DFT results

Nb4NiP in P4/mcc, (101) surface, 3.8 Å film by PBEsol → work function Φ 4.1 eV
YScAu2Ge2(11-20) in No. 156, film thickness 4.4 Å by r2SCAN+D3(BJ)+SOC → work function Φ 4.2 eV
GdPtP, (11-20)-oriented film, thickness ≈ 10 Å, La substituted for the outermost Gd by PBEsol+U+D3(BJ) → work function Φ 3.5 eV
MgZrSb(0 0 1) in No. 139, film thickness 22.1 Å by HSE06 (remark: doubtful) → work function Φ 3.5 eV
La4Sc in I4/mmm, (110) surface, 5.1 Å film by r2SCAN+SOC → work function Φ 2.7 eV
TiNi2Cu(0 0 1) in No. 59, film thickness 13.1 Å by r2SCAN → work function Φ 4.3 eV
Sr2Ti2Bi2OF2(1 0 0) in No. 139, film thickness 6.1 Å by BEEF-vdW → work function Φ 3.3 eV
YCoRuGe2(1 0 0) in No. 119, film thickness 6.1 Å by rev-vdW-DF2 → work function Φ 4.5 eV
ScAgSn(11-20) in No. 187, film thickness 4.7 Å by PBEsol → work function Φ 4.3 eV
RhPd2Cu5(1 0 0) in No. 139, film thickness 9.5 Å by MS-PBEl → work function Φ 4.8 eV
Pt2Te(11-20) in No. 194, film thickness 7.8 Å by HSE06 → work function Φ 5.0 eV
TaFePt2(1 0 0) in No. 139, film thickness 7.7 Å by HISS (remark: doubtful) → work function Φ 5.0 eV
FeAuSb4 in P21/c, (010) surface, 12.8 Å film by r2SCAN (remark: doubtful) → work function Φ 4.3 eV
Sc3Cu2Al(1 0 1) in No. 123, film thickness 6.1 Å by PBEsol → work function Φ 3.7 eV
RhNiCuGa(1 1 0) in No. 216, film thickness 6.1 Å by optB88-vdW → work function Φ 4.9 eV
ReSeTe(0 0 1) in No. 216, film thickness 5.1 Å by PBEsol → work function Φ 4.7 eV